1. dissociation of adsorbed BH<sub>3</sub> into adsorbed BH<sub>2</sub> and H on F-precovered Rh(111) (11.9 F atoms per nm²), simulation cell of 1.01 nm² in the surface plane: harmonic transition-state theory on r2SCAN+rVV10//rev-vdW-DF2 (remark: the same calculation in rev-vdW-DF2 missed its lab check on clean surfaces' barriers; the slab's lower magnetic state isn't used) log10 of the forward rate constant in s⁻¹ (200 °C) 9.6, log10 of the forward rate constant in s⁻¹ (300 °C) 10.3, log10 of the forward rate constant in s⁻¹ (400 °C) 10.8, log10 of the backward rate constant in s⁻¹ (300 °C, per site at unit coverages) 11.9
2. the reaction MoCp(CO)2(NO)* → Mo(CO)2(NO)* + (Cp)* on Mo(321) precovered with 10.8 NH per nm², 1.67 nm² cell: harmonic transition-state theory on r2SCAN+rVV10//rev-vdW-DF2 (remark: the same calculation in rev-vdW-DF2 missed its lab check on clean surfaces' barriers; the surface itself rearranges; an adsorbed state may be short-lived; it may split as it lands; the barrier may be far too high, as the path may not begin at the reactant's lowest pose; only an estimate, as no saddle converged; may be too fast, as any rise to the separated fragments isn't counted) log10 of the forward rate constant in s⁻¹ (200 °C) -5.1, log10 of the forward rate constant in s⁻¹ (300 °C) -2.1, log10 of the forward rate constant in s⁻¹ (400 °C) 0.1
3. reaction vtms* → Si(CH3)2(CHCH2)* + CH3* on Al/Cu-terminated θ-CuAl2(101), vtms: vinyltrimethylsilane, SiC5H12: harmonic transition-state theory on RPBE//rev-vdW-DF2 (remark: the reactant is unbound in this method, so this means little) log10 of the forward rate constant in s⁻¹ (200 °C) -4.2, log10 of the forward rate constant in s⁻¹ (300 °C) -1.2, log10 of the forward rate constant in s⁻¹ (400 °C) 0.9
4. reaction Ir(hfac)(CO)2* → Ir(CO)2* + hfac* on Ir(111) precovered with 4.3 C2H5 per nm², 1.61 nm² cell, hfac: hexafluoroacetylacetonate: harmonic transition-state theory on optB88-vdW//rev-vdW-DF2 (remark: the same calculation in rev-vdW-DF2 missed its lab check on clean surfaces' barriers; the barrier may be too high, as the path starts above the reactants' lowest state; may be too fast, as any rise to the separated fragments isn't counted) log10 of the forward rate constant in s⁻¹ (200 °C) -9.9, log10 of the forward rate constant in s⁻¹ (300 °C) -6.0, log10 of the forward rate constant in s⁻¹ (400 °C) -3.3
5. reaction Al(N(CH<sub>3</sub>)<sub>2</sub>)2(Cp)* → Al(N(CH<sub>3</sub>)<sub>2</sub>)2* + (Cp)* on Al-terminated RuAl(100): harmonic transition-state theory on optB88-vdW//rev-vdW-DF2 (remark: the same calculation in rev-vdW-DF2 missed its lab check on barriers; an adsorbate's ring lies on the surface, and has nearly left its metal) log10 of the forward rate constant in s⁻¹ (200 °C) 9.3, log10 of the forward rate constant in s⁻¹ (300 °C) 10.2, log10 of the forward rate constant in s⁻¹ (400 °C) 10.8
6. reaction CHOH* → COH* + H* on Si-terminated ZrSi<sub>2</sub>(021) (axes c < a < b): harmonic transition-state theory on optB88-vdW//rev-vdW-DF2 (remark: the same calculation in rev-vdW-DF2 missed its lab check on barriers) log10 of the forward rate constant in s⁻¹ (200 °C) 4.1, log10 of the forward rate constant in s⁻¹ (300 °C) 5.6, log10 of the forward rate constant in s⁻¹ (400 °C) 6.8, log10 of the backward rate constant in s⁻¹ (300 °C, per site at unit coverages) 4.9
7. reaction Al(acac)I2* → AlI2* + acac* on Al/Cu-terminated η2-CuAl(001) (axes b < c < a), acac: acetylacetonate: harmonic transition-state theory on r2SCAN+rVV10//rev-vdW-DF2 (remark: the same calculation in rev-vdW-DF2 missed its lab check on barriers) log10 of the forward rate constant in s⁻¹ (200 °C) 5.3, log10 of the forward rate constant in s⁻¹ (300 °C) 7.1, log10 of the forward rate constant in s⁻¹ (400 °C) 8.3, log10 of the backward rate constant in s⁻¹ (300 °C, per site at unit coverages) 9.8, log10 of the reaction probability per collision from the gas (300 °C) 0.0
8. the reaction SiH2I2* → SiHI2* + H* on Ni/Si-terminated NiSi(111) precovered with 1.9 acac per nm², 1.54 nm² cell, acac: acetylacetonate: harmonic transition-state theory on rev-vdW-DF2 (remark: this method missed its lab check on clean surfaces' barriers; a lower path may have been missed; the saddle is mainly another motion than the bond's breaking) log10 of the forward rate constant in s⁻¹ (200 °C) 11.3, log10 of the forward rate constant in s⁻¹ (300 °C) 11.5, log10 of the forward rate constant in s⁻¹ (400 °C) 11.6, log10 of the backward rate constant in s⁻¹ (300 °C, per site at unit coverages) 1.8, log10 of the reaction probability per collision from the gas (300 °C, if the layer doesn't block it) -0.6
9. reaction Ru(PhEt)(chd)* → Ru(PhEt)* + chd* on Ru(0001) precovered with 7.5 O per nm², 1.59 nm² cell, PhEt: ethylbenzene, chd: 1,3-cyclohexadiene: harmonic transition-state theory on optB88-vdW//rev-vdW-DF2 (remark: the same calculation in rev-vdW-DF2 missed its lab check on clean surfaces' barriers; the path may rise further; only an estimate, as no saddle converged; may be too fast, as any rise to the separated fragments isn't counted) log10 of the forward rate constant in s⁻¹ (200 °C) 0.6, log10 of the forward rate constant in s⁻¹ (300 °C) 2.7, log10 of the forward rate constant in s⁻¹ (400 °C) 4.1
10. reaction Ta(NH3)Cp(CO)4* → Ta(NH3)Cp(CO)3* + CO* on N-terminated ε-TaN(10-11): harmonic transition-state theory on optB88-vdW//rev-vdW-DF2 (remark: the same calculation in rev-vdW-DF2 missed its lab check on barriers) log10 of the forward rate constant in s⁻¹ (200 °C) 11.2, log10 of the forward rate constant in s⁻¹ (300 °C) 11.5, log10 of the forward rate constant in s⁻¹ (400 °C) 11.6, log10 of the backward rate constant in s⁻¹ (300 °C, per site at unit coverages) 0.0
11. reaction MoI<sub>4</sub>* → MoI<sub>3</sub>* + I* on Si-terminated Mo<sub>3</sub>Si(110) precovered with 3.7 N(CH<sub>3</sub>)<sub>2</sub> per nm², simulation cell of 1.35 nm² in the surface plane: harmonic transition-state theory on rev-vdW-DF2 (remark: this method missed its lab check on clean surfaces' barriers; the layer rearranges into a higher form than its reference, and a lower one may exist; the barrier may be too high, as the path starts above the reactants' lowest state; the search may have missed a lower arrangement of the layer; may be too fast, as any rise to the separated fragments isn't counted) log10 of the forward rate constant in s⁻¹ (200 °C) 0.4, log10 of the forward rate constant in s⁻¹ (300 °C) 2.5, log10 of the forward rate constant in s⁻¹ (400 °C) 4.0
12. dissociation of TaBr<sub>5</sub>* into TaBr<sub>4</sub>* and Br* on the Si-terminated TaSi<sub>2</sub>(10-12) surface precovered with 11.8 Si atoms/nm², simulation cell of 1.53 nm² in the surface plane: harmonic transition-state theory on r2SCAN+rVV10//rev-vdW-DF2 (remark: the same calculation in rev-vdW-DF2 missed its lab check on clean surfaces' barriers; may be too fast, as any rise to the separated fragments isn't counted) log10 of the forward rate constant in s⁻¹ (200 °C) 11.9, log10 of the forward rate constant in s⁻¹ (300 °C) 12.0, log10 of the forward rate constant in s⁻¹ (400 °C) 12.1, log10 of the reaction probability per collision from the gas (300 °C) 0.0
13. dissociation of SiH<sub>2</sub>Cl<sub>2</sub>* into SiH<sub>2</sub>Cl* and Cl* on the Si-terminated (112) surface of tetragonal WSi<sub>2</sub> precovered with 14.5 Si/nm², simulation cell of 1.24 nm² in the surface plane: harmonic transition-state theory on rev-vdW-DF2 (remark: this method missed its lab check on clean surfaces' barriers; the surface itself rearranges; the layer rearranges into a lower form than its reference; an adsorbed state may be short-lived; the search may have missed a lower arrangement of the layer) log10 of the forward rate constant in s⁻¹ (200 °C) 6.0, log10 of the forward rate constant in s⁻¹ (300 °C) 7.0, log10 of the forward rate constant in s⁻¹ (400 °C) 7.8
14. the reaction SiI2OCH(CH3)2* → SiIOCH(CH3)2* + I* on Si-terminated C49-TiSi2(021) (axes a < c < b): harmonic transition-state theory on RPBE//rev-vdW-DF2 (remark: the saddle is mainly another motion than the bond's breaking) log10 of the forward rate constant in s⁻¹ (200 °C) 9.9, log10 of the forward rate constant in s⁻¹ (300 °C) 10.2, log10 of the forward rate constant in s⁻¹ (400 °C) 10.5, log10 of the backward rate constant in s⁻¹ (300 °C, per site at unit coverages) 4.0
15. reaction Co(iPr-amd)2* → Co(iPr-amd)* + iPr-amd* on Co/Si-terminated CoSi(100) precovered with 1.9 N(CH3)2 per nm², 1.56 nm² cell, iPr-amd: N,N'-diisopropylacetamidinate: harmonic transition-state theory on optB88-vdW//rev-vdW-DF2 (remark: the same calculation in rev-vdW-DF2 missed its lab check on clean surfaces' barriers; close to its periodic image, so may depend on the cell's size; the barrier may be far too high, as the path may not begin at the reactant's lowest pose; the surface itself rearranges; the layer rearranges into a higher form than its reference, and a lower one may exist; only an estimate, as no saddle converged; may be too fast, as any rise to the separated fragments isn't counted) log10 of the forward rate constant in s⁻¹ (200 °C) -9.7, log10 of the forward rate constant in s⁻¹ (300 °C) -5.7, log10 of the forward rate constant in s⁻¹ (400 °C) -2.9
16. CH<sub>3</sub>C(CH<sub>2</sub>)CH<sub>3</sub>* → CH<sub>3</sub>C(CH)CH<sub>3</sub>* + H* on D0₂₃-ZrAl<sub>3</sub>(110), Al-terminated: harmonic transition-state theory on rev-vdW-DF2 (remark: this method missed its lab check on barriers) log10 of the forward rate constant in s⁻¹ (200 °C) 0.6, log10 of the forward rate constant in s⁻¹ (300 °C) 2.8, log10 of the forward rate constant in s⁻¹ (400 °C) 4.4, log10 of the backward rate constant in s⁻¹ (300 °C, per site at unit coverages) 1.4, log10 of the reaction probability per collision from the gas (300 °C) -7.2